Computed values

r2SCAN+rVV10 on rescaled r2SCAN geometries gives a neutral missing iridium atom in IrO₂ (iridium oxide) (space group P4₂/mnm) (Δμ_Ir = 0 relative to the pure element) (remark: not checked against measurements) a formation energy E_f of 3.99 eV.
DFT-r2SCAN predicts that the bcc Ta(110) / Al-terminated θ-CuAl2(110) junction (listed from the bottom up, matched at 10:4 surface cells, strained by up to 1.4%, each crystal's close-packed rows turned from the last one's by 3°) (remark: this method missed its lab check; an idealized interface; a lower structure may exist) has a work of adhesion between the lower Ta and the upper CuAl₂ of 3.17 J m⁻².
r2SCAN with HSE06 band edges predicts that vanadium substituting for zirconium in baddeleyite (ZrO₂) (each chemical potential set to the energy per atom of the pure element) (remark: not checked against measurements) has a ΔHf (EF = E_VBM + Eg/2) of 4.28 eV and a favoured charge state with the Fermi energy at the middle of the band gap of 0.00 e.
r2SCAN+rVV10 gives pyridine adsorbed on amorphous Si₃N₄ with 4.3 NH₂ and 4.3 NH per 100 Å² of surface (lateral cell area: 1.16 nm²) (remark: not checked against measurements; one patch of a glass that a learned potential made; the slab has a lower form) an energy of molecular adsorption, with negative values meaning bound of -0.68 eV.
RPBE//r2SCAN+rVV10 predicts that the reaction GeH3* → GeH2* + H* (decomposition of an adsorbed fragment; the group's H moves to a surface Ge atom that is three or more bonds from its site, and its Ge atom bonds to a surface Ge atom that is two bonds from its site) at the two atoms of one dimer (Ge-GeH3 and Ge-H) on Si(001) 2×1 surface with the first layer replaced by Ge, without co-adsorbates (2.36 nm² slab cell) (remark: r2SCAN+rVV10 missed its lab check on barriers; a state with two lone dangling bonds may have a lower, spin-polarized form) has an activation energy Ea of 1.32 eV and an energy barrier of the reverse step of 0.94 eV.
DD-PBE0 on r2SCAN geometries predicts that an extra Na atom in hydrogenated amorphous carbon (a-C:H) with 36% H (charge +1, mean over cells) (remark: not checked against measurements; the glass is a bond-switching model) has a migration energy barrier to a distance of 10 Å, referenced to the lowest site of 0.86 eV.
r2SCAN+rVV10 predicts that the reaction Mg(NMe2)2* → Mg vacancy + Mg(NMe2)2(g) at a top Mg atom (originally bonded to 5 Cl) on MgCl₂ surface with (101̄4) orientation (lateral cell area of 1.56 nm²) (remark: not checked against measurements) has an energy change on desorption of the etch product of 4.24 eV.
DFT-r2SCAN gives an O vacancy near the interface of amorphous Al2O3 on bixbyite In2O3(001) (0.0 Å into the bixbyite In2O3 from interface 1) (remark: one site in one model; shallow levels aren't counted) a stable charge state with the Fermi level at the valence band maximum of bixbyite In₂O₃ of 2 e and a most stable charge state for EF at the bixbyite In₂O₃ CBM of 0.00 e.
DD-r2SCAN gives a complex of boron substituting for aluminum and oxygen substituting for nitrogen in AlN (aluminum nitride) (lowest formation energy configuration for each q) (remark: not checked against measurements) a trap level Et − Ev (+1/0) of 5.25 eV, a pressure coefficient of ε(+1/0) − EV of 10 meV/GPa and a pressure coefficient of the energy separation from the (+1/0) level up to the CBM of 34 meV/GPa.
transition-state theory on r2SCAN+rVV10 with RPBE's prefactor gives a single adatom of Mo on Co(0001) with one quarter of its top-layer sites taken by In (remark: not checked against measurements; the adatom is metastable, as it's lower once it enters or rearranges the surface; the added element's arrangement is assumed) a k_hop per path along the easiest direction (T = 25 °C) of 1.8e-05 s⁻¹, a k_hop per path along the easiest direction (T = 100 °C) of 0.048 s⁻¹, a k_hop per path along the easiest direction (T = 250 °C) of 390 s⁻¹ and a k_hop per path along the easiest direction (T = 400 °C) of 58000 s⁻¹.
DFT-PBEsol predicts that a Mo adatom on Ru(0001) (remark: the same calculation in r2SCAN+rVV10 missed its lab check on metal adatoms) has an adatom binding energy relative to the free atom (negative = bound) of -6.111 eV.
PBEsol on r2SCAN geometries gives the (110) APB in BN (space group F4̄3m) (translated parallel to the fault from the ideal position, 2×10²⁰ valence-band holes per cm³) (remark: not checked against measurements) a fault energy per unit area of 5714 mJ/m².
CCSD(T)//ωB97X-D3(BJ) predicts that the gas-phase dissociative ionization e⁻ + SiBr4 → SiBr3⁺ + Br + 2 e⁻ (remark: not checked against measurements) has a thermodynamic energy threshold E_thr at 0 K of 11.32 eV.
r2SCAN+rVV10//rev-vdW-DF2 predicts that AlH2(N(CH3)2) adsorbed on Al/Ni-terminated NiAl(110) (remark: the same calculation in rev-vdW-DF2 missed its lab check on binding energies) has a harmonic Gibbs free energy of adsorption at 10 Pa and 200 °C of -1.39 eV, a harmonic Gibbs free energy of adsorption at 10 Pa and 300 °C of -1.11 eV and a harmonic Gibbs free energy of adsorption at 10 Pa and 400 °C of -0.83 eV.
DFT-r2SCAN predicts that an In atom (neighbours O at 2.08, 2.09, 2.17, 2.22, 2.25 and 2.29 Å; nearest metal Zn at 3.13 Å; 5.13 Å from the defect) at interstitial H (charge 0; as H on metal; nearest metals Zn at 1.7 Å, Zn at 1.7 Å, Ga at 3.1 Å, Ga at 3.2 Å and Zn at 3.4 Å) in InGaZnO₄ with an amorphous structure (remark: a learned potential made the glass; the structure isn't a minimum in HSE06; this form is never the stable one in HSE06) has an atomic s spin population ρs in the PAW sphere of -0.001 electrons, a p-orbital spin population in the atom's PAW sphere of -0.001 electrons and a d component of the site-projected spin magnetisation (PAW sphere) of 0.001 electrons.
optB88-vdW//rev-vdW-DF2 predicts that CH₂CNH adspecies on the Si termination of NiSi₂(111) (remark: the same calculation in rev-vdW-DF2 missed its lab check on binding energies) has a harmonic Gibbs free energy of adsorption at 10 Pa and 200 °C of -0.54 eV, a harmonic Gibbs free energy of adsorption at 10 Pa and 300 °C of -0.25 eV and a harmonic Gibbs free energy of adsorption at 10 Pa and 400 °C of 0.04 eV.
r2SCAN on r2SCAN+rVV10 geometries gives a C atom (in C2H5Zn; bonded to 3 H and C) of reacted ZnEt2 (split into C2H5Zn (on W) and C2H5 (on W)) on bare W(110) slab (at a coverage of 0.88/nm²) (remark: other products may be lower; a charge-transfer final state, so the main line may lie higher) a C Bader charge (core-hole state, incl. hole charge) of -1.09 e and an adsorbate Bader electron gain in the core-hole state (overstates charge transfer) of 0.55.
rev-vdW-DF2//r2SCAN+rVV10 predicts that Mo(C6H6)2 adsorbed on silicon (100) surface, 2×1 dimer reconstruction, with one hydrogen atom on each dimer atom (lateral cell area: 1.18 nm²) (remark: not checked against measurements; a structure isn't fully relaxed) has an energy of molecular adsorption, with negative values meaning bound of -0.57 eV.
PBE0-D3(BJ)//ωB97X-D3(BJ) gives electron-impact ion-pair formation from gas-phase CuCl(CO) producing CuCl⁻ and CO⁺ (remark: not checked against measurements) a thermodynamic energy threshold E_thr at 0 K of 14.41 eV.
DFT-HSE06 gives Ge on Si's site next to interstitial F in alpha-quartz SiO2 (space group P3221) (charge 0, spin 1/2, about C1 symmetry, nucleus: Si with 4 O at 1.60 to 1.67 Å, 1.67 Å from the atom with the most spin) (remark: HSE06, which gave the structure, may spread the hole too far; the isotropic part lacks core polarization) an isotropic hyperfine interaction with the ²⁹Si nucleus of 26.0 MHz and a ²⁹Si anisotropic HFCC A_aniso (A∥ = A_iso + 2A_aniso) of -0.73 MHz.
DFT-HSE06 predicts that a Ga vacancy with added 3 H near the interface of amorphous Al₂O₃ on amorphous InGa₃Zn₂O₈ (in the amorphous InGa₃Zn₂O₈, 2.2 Å away from interface 1) (remark: one site in one model; shallow levels aren't counted; includes a wider rearrangement of the stack) has a stable charge state q at EF = EV (amorphous InGa₃Zn₂O₈) of 3 e and a thermodynamically stable charge state for EF at the a-InGa₃Zn₂O₈ CBM of 0.00 e.
DFT-PBEsol predicts that a free-standing [111] nanowire (d = 0.58 nm) of Pt (space group Fm3̄m) (12 atoms per period) (remark: its moments gain little, and may vanish with more k-points) has a g(EF), electronic density of states per atom at the Fermi level of 2.51 states/(eV atom).
ωB97M-V//ωB97X-D3(BJ) gives gas-phase elimination of an atomic bromine anion from CHBr₃⁻ to leave CHBr₂ (remark: not checked against measurements) a 0 K dissociation energy of 0.30 eV.
r2SCAN+rVV10 gives MoO2Cl2 adsorbed on a full inhibitor layer of butanal (bound by butanal → C4H7O* + ½ H2; 5.9 per nm²), less one molecule per cell, on bare Mo(110) (1.54 nm² cell) (remark: the adsorbed precursor is ionized, so this holds only at about one per cell) a shortest distance from the molecule's Mo to an inhibitor's H of 3.01 angstrom, a z-position of the precursor Mo relative to the top heavy atom of the undisturbed layer of 0.4 angstrom and a net QTAIM (Bader) charge of the adsorbed species of -0.50 e.